DFT results

formula, space group, measured, theory, result
MgPt4AlSi, P4/mmm, -, GGA-PBEsol, mass density 13.64 g cm⁻³; density of states at the Fermi level 0.21 per eV per atom
Nd3B2N4, Immm, "density 7.13 g/cm³ (orthorhombic, calculated from X-ray cell)", r²SCAN, mass density 7.02 g cm⁻³; E_hull (compound itself excluded from the hull) -10 meV atom⁻¹; density of states at the Fermi level 0.11 per eV per atom
intermetallic Pt2Cd2In, "P4/mbm, #127", -, r²SCAN, mass density 12.59 g cm⁻³; E_hull (compound itself excluded from the hull) 86 meV atom⁻¹; crystal binding energy relative to isolated atoms 3.57 eV atom⁻¹; density of states at the Fermi level 0.32 per eV per atom
potassium titanium tin oxide K2Ti2Sn2O7, "P-3m1, #164", -, r²SCAN+rVV10, mass density 3.76 g cm⁻³; E_hull (compound itself excluded from the hull) 9 meV atom⁻¹; crystal binding energy relative to isolated atoms 5.46 eV atom⁻¹